crystal & symmetry & functional & result \\
\hline
Co2VTiSb2 & I-42d & r²SCAN & largest atomic moment 1.51 μB; magnetisation 0.12 T; size of the spin polarisation at Fermi level 100 %; lead of parallel spins over the best other order 48 meV per magnetic atom \\
Mg2AsN3 & Cmc21 & HSE & calculated least direct gap 4.29 eV; calculated band gap with spin-orbit coupling 4.16 eV; density 3.85 g/cm³; energy above competing phases -87 meV/atom \\
AlReGe & P4/nmm & r²SCAN & net magnetic moment 0.00 μB per atom \\
Hg2SbI & I-42d & r²SCAN+rVV10 & formation energy -0.07 eV per atom \\